{"compound": "zincite (zinc(II) oxide)", "system": "Zn-N pair (Zn_i–N_O), charge +2, spin 1/2, about C1 symmetry, nucleus: Zn with 3 O at 1.91 to 2.00 Å and 1 N at 2.20 Å, 2.2 Å from the atom with the most spin", "method": "DFT-HSE06", "remark": "the isotropic part lacks core polarization", "⁶⁷Zn Fermi contact parameter a [MHz]": -21.1, "⁶⁷Zn dipolar hyperfine coupling T (A∥ = a_iso + 2T) [MHz]": 4.68}